bare Cu(111) slab, reaction C12H28NSi* + H2O → SiMe2(nOct)(NMe2) + OH* at a full inhibitor layer of (dimethylamino)dimethyl(octyl)silane (bound by SiMe2(nOct)(NMe2) → SiC12H28N* + ½ H2; 1.3 per nm²), 1.48 nm² supercell; RPBE//r²SCAN+rVV10 (remark: r2SCAN+rVV10 missed its lab check on layers' densities and losses; crowded by its periodic images); energy barrier with respect to the adsorbed state: 1.16 eV; transition-state energy relative to the separated reactants: 1.25 eV
a-SiO2 slab with 4.1 surface OH per nm², reaction RuCpEt(CO)2 → Ru(C5H5)Et(CO)* + CO (RuCpEt(CO)2 = dicarbonyl(cyclopentadienyl)(ethyl)ruthenium) at a full inhibitor layer of bis(dimethylamino)dimethylsilane (bound by SiMe2(NMe2)2 + H* → SiC4H12N* + C2H7N; 2.1 per nm²), less one molecule per cell,, supercell area 1.45 nm², p_gas = 10 Pa; transition-state theory on rev-vdW-DF2//r²SCAN+rVV10 (remark: not checked against measurements; a product has no bond to the surface, and might desorb; from a constrained structure, not a true saddle; one patch of a glass that a learned potential made; the reference layer relaxed to a lower form; the slab has a lower form; with estimated vibrations); log10 of the net turnover frequency in s⁻¹ at 150 °C, neglecting competing reactions: -25.3; log10 of the net turnover frequency in s⁻¹ at 250 °C, neglecting competing reactions: -20.6; log10 of the net turnover frequency in s⁻¹ at 350 °C, neglecting competing reactions: -17.5
a-HfO2 slab with 6.7 surface OH per nm², reaction [C6H4N3]* + HfCp(NMe2)3 → NMe2* + [C6H4N3]Hf(C5H5)(NMe2)2* (HfCp(NMe2)3 = (cyclopentadienyl)tris(dimethylamido)hafnium) at a full inhibitor layer of benzotriazole (bound by benzotriazole + OH* → C6H4N3* + H2O; 4.2 per nm²), supercell area 1.19 nm², p_gas = 10 Pa; transition-state theory on HSE06-D3(BJ)//r²SCAN+rVV10 (remark: not checked against measurements; a higher saddle may lie on the way; a product has no bond to the surface, and might desorb; from a constrained structure, not a true saddle; one patch of a glass that a learned potential made; with estimated vibrations); log10 of the net turnover frequency in s⁻¹ at 150 °C, neglecting competing reactions: -33.4; log10 of the net turnover frequency in s⁻¹ at 250 °C, neglecting competing reactions: -28.4; log10 of the net turnover frequency in s⁻¹ at 350 °C, neglecting competing reactions: -25.0
amorphous MoO3 with 4.1 × 10¹⁴ OH/cm² (model of Mo native oxide), reaction [C6H6N]* + Ru(EtCp)2 → EtCp* + [C6H6N]Ru(EtCp) (Ru(EtCp)2 = bis(ethylcyclopentadienyl)ruthenium) at a full inhibitor layer of aniline (bound by aniline + OH* → C6H6N* + H2O; 2.7 per nm²), supercell area 1.46 nm², p_gas = 10 Pa; transition-state theory on HSE06-D3(BJ)//r²SCAN+rVV10 (remark: not checked against measurements; a structure isn't fully relaxed; from a constrained structure, not a true saddle; one patch of a glass that a learned potential made; the product can fall back, so it assumes a further step that takes 1 s; with estimated vibrations); log10 of the net turnover frequency in s⁻¹ at 150 °C, neglecting competing reactions: -30.2; log10 of the net turnover frequency in s⁻¹ at 250 °C, neglecting competing reactions: -24.2; log10 of the net turnover frequency in s⁻¹ at 350 °C, neglecting competing reactions: -19.8
hydroxylated rutile SnO2(110), with 4.7 terminal OH and 4.7 bridging OH per nm², bis(ethylcyclopentadienyl)ruthenium adsorbed, 1.29 nm² supercell; transition-state theory on rev-vdW-DF2//r²SCAN+rVV10 (remark: not checked against measurements; an electron probably moves on adsorption; sensitive to the slab's thickness); Arrhenius activation energy for molecular desorption (250 °C): 0.73 eV; log10 k_des (k_des in s⁻¹) for desorption of the intact molecule at 150 °C: 8.6; log10 k_des (k_des in s⁻¹) for desorption of the intact molecule at 250 °C: 10.3; log10 k_des (k_des in s⁻¹) for desorption of the intact molecule at 350 °C: 11.4; log10 k_des (k_des in s⁻¹) for desorption of the intact molecule at 450 °C: 12.2
β-Si3N4(0001) with 6.0 OH and 6.0 NH per nm², carrying the product of O-H* + Mo(NMe2)4 → O-Mo(NMe2)3* + HNMe2, reaction Mo(NMe2)3* + H2 → MoH(NMe2)2* + HNMe2, 1.50 nm² cell; optB88-vdW//r²SCAN+rVV10 (remark: not checked against measurements; a bond of the adsorbed molecule is much longer than in the gas; the precursor's own reaction is doubtful; the slab has a lower form); energy barrier with respect to the adsorbed state: 1.11 eV
bare Mo(110), reaction InCp → In* + C5H5* (InCp = (cyclopentadienyl)indium) at a full inhibitor layer of (dimethylamino)trimethylsilane (bound by SiMe3(NMe2) → SiC5H14N* + ½ H2; 2.0 per nm²), 1.54 nm² cell; optB88-vdW//r²SCAN+rVV10 (remark: not checked against measurements; a higher saddle may lie on the way; from a constrained structure, not a true saddle; the inhibitors move aside, over an unknown barrier; the top may be a constrained point on the way into the layer); transition-state energy relative to the separated reactants: 0.13 eV; increase in TS energy caused by the inhibitor, relative to the uninhibited surface, each at its best site: 2.35 eV
disordered RuO2 on Ru(0001) with an OH density of 3.8 nm⁻² (ruthenium native-oxide model), H2 adsorbed on a full inhibitor layer of acetic acid (bound by AcOH + OH* → C2H3O2* + H2O; 3.8 per nm²), 1.57 nm² supercell; optB88-vdW//r²SCAN+rVV10 (remark: r2SCAN+rVV10 missed its lab check on layers' densities and losses; its electronic state is in doubt; one patch of a glass that a learned potential made); adsorption energy of the intact molecule, negative when bound: -0.12 eV
bare TiN(100) surface, reaction [C4H9S]* + MoO2Br2 → Br* + [C4H9S]MoO2Br* at a full inhibitor layer of butanethiol (bound by BuSH → C4H9S* + ½ H2; 5.6 per nm²), less one molecule per cell,, supercell area 1.78 nm², p_gas = 10 Pa; transition-state theory on rev-vdW-DF2//r²SCAN+rVV10 (remark: not checked against measurements; a higher saddle may lie on the way; from a constrained structure, not a true saddle; in the adsorbed product the ligand only bridges to the surface; its electronic state is in doubt; other bonds change too; the product can fall back, so it assumes a further step that takes 1 s; the reference layer relaxed to a lower form; the top is only an upper limit; the top may be a constrained point on the way into the layer; the top of the way in, as none of the reaction's own was located; with estimated vibrations); log10 of the net turnover frequency in s⁻¹ at 250 °C, neglecting competing reactions: -5.5; log10 of the net turnover frequency in s⁻¹ at 400 °C, neglecting competing reactions: -4.7
bare W(110) slab, reaction HfCl4 → HfCl3* + Cl* at a full inhibitor layer of FC6H4NH2 (bound by FC6H4NH2 → C6H5NF* + ½ H2; 2.7 per nm²), less one molecule per cell,, 1.48 nm² supercell; r²SCAN+rVV10 (remark: not checked against measurements; from a constrained structure, not a true saddle); transition-state energy relative to the separated reactants: -3.26 eV; increase in TS energy caused by the inhibitor, relative to the uninhibited surface, each at its best site: -0.24 eV
amorphous Al2O3 with 7.2 OH per nm², bis(acetylacetonato)dioxomolybdenum adsorbed on a full inhibitor layer of acetylacetone (enol) (bound by Hacac + OH* → C5H7O2* + H2O; 3.6 per nm²), 1.11 nm² cell; transition-state theory on optB88-vdW//r²SCAN+rVV10 (remark: not checked against measurements; crowded by its periodic images; one patch of a glass that a learned potential made; the slab has a lower form; with estimated vibrations); Arrhenius activation energy for molecular desorption (250 °C): 0.94 eV; log10 k_des (k_des in s⁻¹) for desorption of the intact molecule at 150 °C: 7.4; log10 k_des (k_des in s⁻¹) for desorption of the intact molecule at 250 °C: 9.5; log10 k_des (k_des in s⁻¹) for desorption of the intact molecule at 350 °C: 11.0
bare cubic-phase TaN(100) with a distortion, reaction C2H3O2* + H2 → AcOH + H* at a full inhibitor layer of acetic acid (bound by AcOH → C2H3O2* + ½ H2; 5.2 per nm²), supercell area 1.54 nm², p_gas = 10 Pa; transition-state theory on rev-vdW-DF2//r²SCAN+rVV10 (remark: r2SCAN+rVV10 missed its lab check on layers' densities and losses; a structure isn't fully relaxed; the ideal slab's distortion is peculiar to this cell; the top comes before the co-reactant splits); log10 of the net turnover frequency in s⁻¹ at 150 °C, neglecting competing reactions: -24.1; log10 of the net turnover frequency in s⁻¹ at 250 °C, neglecting competing reactions: -17.9; log10 of the net turnover frequency in s⁻¹ at 350 °C, neglecting competing reactions: -13.8; log10 of the net turnover frequency in s⁻¹ at 450 °C, neglecting competing reactions: -10.9
bare (001) face of TiSi2 in the C54 structure (Strukturbericht notation), reaction C2H3O2* + H2O → AcOH + OH* at a full inhibitor layer of acetic acid (bound by AcOH → C2H3O2* + H*; 3.2 per nm²), supercell area 1.57 nm², p_gas = 10 Pa; transition-state theory on rev-vdW-DF2//r²SCAN+rVV10 (remark: r2SCAN+rVV10 missed its lab check on layers' densities and losses; the slab has a lower form); log10 of the reverse rate constant in s⁻¹ at 250 °C: 11.5; activation energy from the local Arrhenius slope for gaseous product desorption at 250 °C: 1.23 eV; decadic logarithm of the rate constant for release of the gaseous product from the surface in s⁻¹ at 250 °C: 5.5; log10 of the fraction of impinging molecules that react at 250 °C: -9.0
bare Ru(0001) slab, reaction Si(OH)(OtBu)3 → C12H27O4Si* + H* (by O-H scission; Si(OH)(OtBu)3 = tris(tert-butoxy)(hydroxy)silane) at a full inhibitor layer of butanethiol (bound by BuSH → C4H9S* + ½ H2; 5.7 per nm²), less one molecule per cell,, 1.57 nm² supercell; rev-vdW-DF2//r²SCAN+rVV10 (remark: not checked against measurements; a structure isn't fully relaxed; a surface atom is drawn up, over an unknown barrier; from a constrained structure, not a true saddle; the inhibitors move aside, over an unknown barrier); transition-state energy relative to the separated reactants: 5.85 eV; energy barrier with respect to the adsorbed state: 6.51 eV; increase in TS energy caused by the inhibitor, relative to the uninhibited surface, each at its best site: 6.71 eV
Si0.5Ge0.5(100) surface with each dimer's Si bearing OH and its Ge bearing H, on alternate sides of the dimer row, inhibitor layer of aniline (bound by aniline → C6H6N* + H*, opening a bond of the surface), 1.22 nm² supercell; r²SCAN+rVV10 (remark: this method missed its lab check on layers' densities and losses; this layer may not form); reaction energy per added molecule from 0 to 0.8 per nm²: -0.92 eV